Calculated properties

We ran rev-vdW-DF2 on the reaction Al(CH3)3Cl* → Al(CH3)3* + Cl* on Mo(111) (remark: this method puts whole depositions too far uphill) and found that its reaction energy for separately adsorbed reactants and products is -1.60 eV. When splitting of chemisorbed SiCl2F into adsorbed SiClF and a chlorine adatom on Si-terminated TaSi2(10-12) is calculated with optB88-vdW//rev-vdW-DF2 (remark: not checked against measurements), the reaction energy for separately adsorbed reactants and products is -0.13 eV. We ran r²SCAN+rVV10 on the reaction Si-O + NH3 → Si-NH2 + H-O of one molecule with one Si-O bond in amorphous SiO_x network with stoichiometry x = 1.75 (represented by Si40O70) (search over bonds of this kind, lowest result) (remark: this method missed its lab check on reaction energies; the glass is a bond-switching model) and found that its reaction energy relative to the gas-phase molecule and the pristine glass (negative = exothermic) is -0.24 eV. When the reaction Cl* + BuSH → SBu* + HCl (BuSH = butanethiol) on α-cristobalite SiO2(101) surface with 4.9 Cl atoms per nm² (1.63 nm² surface unit cell) is calculated with ωB97M-V//r²SCAN+rVV10 (remark: not checked against measurements), the reaction energy to the adsorbed products, relative to the separated reactants is -0.06 eV, the reaction energy from the separated reactants to the separated products is 0.21 eV and the product desorption energy is 0.27 eV. We ran rev-vdW-DF2 on dissociation of adsorbed cyclo[CH2CH2CH2CH2CH2CH] into cyclo[CH2CH2CH2CH2CHCH]* and H* on Co(0001) (remark: not checked against measurements) and found that its reaction energy for separately adsorbed reactants and products is -0.42 eV. We ran RPBE//rev-vdW-DF2 on the reaction CCHNCC* → CCHNC* + C* on Ni(111) (remark: not checked against measurements) and found that its reaction energy for separately adsorbed reactants and products is 0.43 eV. We ran r²SCAN+rVV10//rev-vdW-DF2 on the reaction MoO(NH)* → Mo(NH)* + O* on Mo/N-terminated β-Mo2N(001) (remark: this method puts whole depositions too far uphill; the program warned about an electronic state) and found that its reaction energy for separately adsorbed reactants and products is 1.76 eV. When the reaction RuCp2 → C10H9Ru* + H* (by C-H scission, on the surface's metal atoms; RuCp2 = bis(cyclopentadienyl)ruthenium) at a full inhibitor layer of 3-hexyne (bound by hexyne → C6H9* + ½ H2; 2.8 per nm²) on clean (100)-oriented TiN surface (1.78 nm² surface unit cell) is calculated with rev-vdW-DF2//r²SCAN+rVV10 (remark: not checked against measurements), the reaction energy to the adsorbed products, relative to the separated reactants is 1.90 eV. We ran HSE06-D3(BJ)//r²SCAN+rVV10 on the reaction Sb (second layer) + Si (top layer) → Sb (top layer) + Si (second layer) (direct exchange between the top two layers; the two bonded atoms swap places directly, with no adatom or vacancy to help) on clean Si(001)-2×1, strained by −3.0% in its plane (2.22 nm² cell) (remark: not checked against measurements) and found that its E_rxn is -1.23 eV. We ran RPBE//rev-vdW-DF2 on the elementary step SiH3SiHSiH3* + * → SiH3SiH* + SiH3* on Si-terminated TiSi2(111) in the C54 phase (remark: not checked against measurements) and found that its reaction energy for separately adsorbed reactants and products is -0.17 eV. When the etch step (*Ge)(*Si)SiF2 → the surface without it + SiF2(g) (SiF2 leaving; once the site has reacted with 1 F2; Ge in place of one of the site's Si neighbours) on Si(100)-(2×1) surface with every surface dimer terminated by one F per atom (surface unit cell of 1.18 nm²) is calculated with RPBE//r²SCAN+rVV10 (remark: not checked against measurements), the ΔE to the adsorbed final state, prior to desorption is 1.87 eV. When the reaction Ir(cod)* → Ir* + cod* on Al/Ir-terminated IrAl(110) (cod: 1,5-cyclooctadiene) is calculated with r²SCAN+rVV10//rev-vdW-DF2 (remark: this method puts whole depositions too far uphill), the reaction energy for separately adsorbed reactants and products is 1.27 eV. We ran r²SCAN+rVV10//rev-vdW-DF2 on SiCl3OH(ads) → SiCl3(ads) + OH(ads) on Mo3Si(110) with Si termination (remark: not checked against measurements) and found that its reaction energy for separately adsorbed reactants and products is -0.44 eV. When the reaction Mo(MeCp)(CO)2(NO) → Mo(MeCp)(CO)(NO)* + CO (Mo(MeCp)(CO)2(NO) = dicarbonyl(methylcyclopentadienyl)(nitrosyl)molybdenum) at a full inhibitor layer of bis(dimethylamino)dimethylsilane (bound by SiMe2(NMe2)2 + H* → SiC4H12N* + C2H7N; 1.8 per nm²), less one molecule per cell, on amorphous Al2O3 film surface with an areal OH density of 7.2/nm² (1.11 nm² surface unit cell) is calculated with r²SCAN+rVV10 (remark: not checked against measurements; one patch of a glass that a learned potential made; the slab has a lower form), the reaction energy to the adsorbed products, relative to the separated reactants is -0.30 eV and the reaction energy from the separated reactants to the separated products is -0.18 eV. When the reaction Cu(CH3)* + H* → Cu* + CH4* on Al-terminated θ-CuAl2(001) is calculated with rev-vdW-DF2 (remark: this method puts whole depositions too far uphill; the surface itself rearranges), the reaction energy for separately adsorbed reactants and products is -0.35 eV. When the elementary step cyclo[C(CHCH3)CHCHCHCH]* → cyclo[C(CHCH2)CHCHCHCH]* + H* over Si-terminated IrSi(011) (lattice parameters b < a < c) is calculated with rev-vdW-DF2 (remark: not checked against measurements), the reaction energy for separately adsorbed reactants and products is 0.31 eV. We ran rev-vdW-DF2 on dissociation of adsorbed cyclo[C(CC)CCHCCHCH] into cyclo[C(CC)CCCCHCH]* and H* on Ru(10-11) (remark: not checked against measurements) and found that its reaction energy for separately adsorbed reactants and products is 0.29 eV. When the reaction SiH2(g) → SiH2* (addition to dangling bonds; the Si atom bridges the two sites) at the two atoms of one dimer (bare Ge and bare Ge) on otherwise H-terminated Si(001)-(2×1) (surface cell area 2.36 nm²) is calculated with HSE06-D3(BJ)//r²SCAN+rVV10 (remark: not checked against measurements; a structure isn't fully relaxed; other bonds change too; the product isn't quite the equation's), the E(product) − E(separated reactants) is -2.62 eV. We ran r²SCAN+rVV10//rev-vdW-DF2 on the step in which adsorbed CH3CH and adsorbed O react to give adsorbed CH2CH and adsorbed OH on Rh(211) (remark: not checked against measurements; the slab's lower magnetic state isn't used) and found that its reaction energy for separately adsorbed reactants and products is -0.44 eV. We ran rev-vdW-DF2//r²SCAN+rVV10 on the reaction O-H* + SiMe3Cl → O-SiMe3* + HCl (SiMe3Cl = chlorotrimethylsilane) on amorphous HfO2 with 6.7 OH per nm² (1.19 nm² cell) (remark: not checked against measurements; one patch of a glass that a learned potential made) and found that its reaction energy from the separated reactants to the separated products is -0.10 eV. When the reaction TiBr4* + SiCl3* → TiBr3* + SiBrCl3* on Si-terminated TiSi(210) (axes b < c < a) is calculated with optB88-vdW//rev-vdW-DF2 (remark: this method puts whole depositions too far uphill), the reaction energy for separately adsorbed reactants and products is 1.48 eV. We ran ωB97M-V//r²SCAN+rVV10 on the reaction [C4H9O]* + Ru(tmm)(CO)3 → [C4H9O]Ru(tmm)(CO)2* + CO (Ru(tmm)(CO)3 = tricarbonyl(trimethylenemethane)ruthenium) at a full inhibitor layer of butanal (bound by butanal + H* → C4H9O*; 3.0 per nm²) on hydroxylated m-ZrO2(-111) surface (4.5 bridging OH/nm²) (1.33 nm² surface unit cell) (remark: not checked against measurements) and found that its reaction energy to the adsorbed products, relative to the separated reactants is 1.15 eV. When HI* → H* + I* on the Si-terminated PtSi(011) surface (b < a < c setting) is calculated with optB88-vdW//rev-vdW-DF2 (remark: not checked against measurements), the reaction energy for separately adsorbed reactants and products is -1.94 eV. We ran r²SCAN on r²SCAN+rVV10 geometries on the reaction Na-O + H2O → Na-OH + H-O of one molecule with one Na-O bond in a-Na2Si2O5 (at one 2.2 Å bond picked for a low transition state and for a low product, with the attacked Na bonded to 3 O, and the leaving O to 1 Si and 2 Na at angles of 87° and 145° to the bond) (remark: the same calculation in r2SCAN+rVV10 missed its lab check on reaction energies; a learned potential made the glass; other bonds change too; the search is unsure in glasses with a metal; the product is barely a minimum) and found that its reaction energy relative to the gas-phase molecule and the pristine glass (negative = exothermic) is -0.86 eV. When the reaction BC* → B* + C* on Al/Sc-terminated Al3Sc(111) is calculated with r²SCAN+rVV10//rev-vdW-DF2 (remark: not checked against measurements; the surface itself rearranges; an adsorbed atom has sunk below the surface), the reaction energy for separately adsorbed reactants and products is 0.48 eV. We ran optB88-vdW//r²SCAN+rVV10 on the reaction SiH3(NSi2H6) → SiH2(NSi2H6)* + H* at a full inhibitor layer of aniline (bound by aniline → C6H6N* + ½ H2; 2.0 per nm²) on bare tungsten(110) (1.48 nm² surface unit cell) (remark: not checked against measurements; other bonds change too) and found that its reaction energy to the adsorbed products, relative to the separated reactants is -3.47 eV. We ran PBE0-D3(BJ) on r²SCAN+rVV10 geometries on the reaction B-O + H2 → B-H + H-O of one molecule with one B-O bond in B- and P-doped silica glass with B:P:Si = 3:2:14 (simulated as Si28B6P4O75) (at a single typical bond 1.35 Å long, where the attacked boron has 3 B–O bonds and the leaving oxygen has 1 O–B and 1 O–Si bonds 149° apart) (remark: the same calculation in r2SCAN+rVV10 missed its lab check on reaction energies; the glass is a bond-switching model; the attacked bond doesn't fully break) and found that its reaction energy relative to the gas-phase molecule and the pristine glass (negative = exothermic) is 0.62 eV. We ran r²SCAN+rVV10//rev-vdW-DF2 on the reaction Ta(CH3)3Cl2* + Al(CH3)2Cl* → Ta(CH3)3Cl* + Al(CH3)2Cl2* on Al-terminated Al3Ta(110) (remark: this method puts whole depositions too far uphill; an adsorbed state has a lower form, perhaps behind a barrier) and found that its reaction energy for separately adsorbed reactants and products is -1.51 eV. When the reaction HfCp2Cl2 → C10H9Cl2Hf* + H* (by C-H scission; HfCp2Cl2 = dichlorobis(cyclopentadienyl)hafnium) on bare copper(111) (0.88 nm² surface unit cell) is calculated with optB88-vdW//r²SCAN+rVV10 (remark: not checked against measurements), the reaction energy to the adsorbed products, relative to the separated reactants is -0.17 eV. We ran r²SCAN+rVV10//rev-vdW-DF2 on CHC* → C2* + H* on Ir(211) (remark: not checked against measurements) and found that its reaction energy for separately adsorbed reactants and products is 0.09 eV. We ran HSE06-D3(BJ)//r²SCAN+rVV10 on the reaction N-[C3H7Cl2Si]* + Hf(NMe2)4 → N-Hf(NMe2)3* + [C3H7Cl2Si]NMe2 (Hf(NMe2)4 = tetrakis(dimethylamido)hafnium) at a full inhibitor layer of trichloro(propyl)silane (bound by Si(nPr)Cl3 + H* → SiC3H7Cl2* + HCl; 2.6 per nm²), less one molecule per cell, on amorphous Si3N4 with 4.3 NH2 and 4.3 NH per nm² (1.16 nm² cell) (remark: not checked against measurements; its edge-sharing tetrahedra may be unusually reactive; one patch of a glass that a learned potential made; the separated products may be too high; the slab has a lower form) and found that its reaction energy from the separated reactants to the separated products is 0.02 eV. When splitting of chemisorbed AlH2Br into adsorbed AlHBr and a hydrogen adatom on Al-terminated Al3Ti(110) is calculated with r²SCAN+rVV10//rev-vdW-DF2 (remark: this method puts whole depositions too far uphill), the reaction energy for separately adsorbed reactants and products is 0.06 eV.